First-principles data

non-crystalline HfO2 with 6.7 surface OH groups per square nanometer, reaction O-H* + HfCl4 → O-HfCl3* + HCl at a full inhibitor layer of dichlorodimethylsilane (bound by SiMe2Cl2 + H* → SiC2H6Cl* + HCl; 3.3 per nm²), surface cell area 1.19 nm² | r2SCAN+rVV10 (remark: one patch of a glass that a learned potential made) | reacting H···Cl separation at the transition state: 1.41 angstrom | reacting Hf···O separation at the transition state: 2.11 angstrom | d(O–H)_TS, shortest of 3 reacting pairs: 1.00 angstrom | reacting O-H distance at the transition state, longest of 3: 3.18 angstrom | reacting Hf···Cl separation at the transition state: 2.65 angstrom
bare Cu(111), reaction [C6H6N]* + HfCp2Me2 → Me* + [C6H6N]Hf(C5H5)2Me (HfCp2Me2 = bis(cyclopentadienyl)dimethylhafnium) at a full inhibitor layer of aniline (bound by aniline → C6H6N* + ½ H2; 5.4 per nm²), less one molecule per cell,, 1.48 nm² cell | optB88-vdW//r2SCAN+rVV10 (remark: not checked against measurements; a surface atom is drawn up, over an unknown barrier) | reaction energy to the adsorbed products, relative to the separated reactants: -0.03 eV | net reaction energy with reactants and products at infinite separation: 1.36 eV
bare W(110) surface, reaction AlMe2(OiPr) → AlMe(OiPr)* + Me* (AlMe2(OiPr) = isopropoxodimethylaluminium) at a full inhibitor layer of butanethiol (bound by BuSH → C4H9S* + ½ H2; 6.1 per nm²), less one molecule per cell,, 10 Pa gas pressure, 1.48 nm² cell | transition-state theory on rev-vdW-DF2//r2SCAN+rVV10 (remark: not checked against measurements; from a constrained structure, not a true saddle; the inhibitors move aside, over an unknown barrier; the product can fall back, so it assumes a further step that takes 1 s; the reference layer relaxed to a lower form; the top may be a constrained point on the way into the layer; with estimated vibrations) | common logarithm of the net per-site reaction rate in s⁻¹ at 150 °C, competition from other reactions ignored: -8.6 | common logarithm of the net per-site reaction rate in s⁻¹ at 250 °C, competition from other reactions ignored: -9.9 | common logarithm of the net per-site reaction rate in s⁻¹ at 350 °C, competition from other reactions ignored: -10.9
bare TiN(100) surface, reaction [C2H3O2]* + Mo(CO)6 → [C2H3O2]Mo(CO)5* + CO at a full inhibitor layer of acetic acid (bound by AcOH → C2H3O2* + ½ H2; 5.6 per nm²), less one molecule per cell,, surface cell area 1.78 nm² | r2SCAN+rVV10 (remark: not checked against measurements) | E_TS relative to the separated reactants: 0.46 eV | activation barrier from the adsorbed state: 1.48 eV
non-crystalline SiO2 with 4.1 surface OH groups per square nanometer, reaction O-H* + Ru(tmm)(CO)3 → O-Ru(CO)3(tmm·H)* (Ru(tmm)(CO)3 = tricarbonyl(trimethylenemethane)ruthenium) at a full inhibitor layer of octylphosphonic acid (bound by OctPO3H2 + OH* → PC8H18O3* + H2O; 4.1 per nm²), less one molecule per cell,, 10 Pa gas pressure, 1.45 nm² cell | transition-state theory on rev-vdW-DF2//r2SCAN+rVV10 (remark: not checked against measurements; an unconfirmed saddle; one patch of a glass that a learned potential made; the product can fall back, so it assumes a further step that takes 1 s; the reference layer relaxed to a lower form; the slab has a lower form; with estimated vibrations) | common logarithm of the net per-site reaction rate in s⁻¹ at 150 °C, competition from other reactions ignored: -29.4 | common logarithm of the net per-site reaction rate in s⁻¹ at 250 °C, competition from other reactions ignored: -26.5 | common logarithm of the net per-site reaction rate in s⁻¹ at 350 °C, competition from other reactions ignored: -24.6
bare Ru(10-10) surface, MoCl5 adsorbed on a full inhibitor layer of (dimethylamino)trimethylsilane (bound by SiMe3(NMe2) → SiC5H14N* + ½ H2; 2.2 per nm²), 10 Pa gas pressure, 0.92 nm² cell | transition-state theory on optB88-vdW//r2SCAN+rVV10 (remark: not checked against measurements; its electronic state is in doubt; r2SCAN+rVV10's magnetism here may be an artefact; with estimated vibrations) | log10 of the equilibrium fractional coverage by the intact molecule at 400 °C, ignoring reactions: 0.0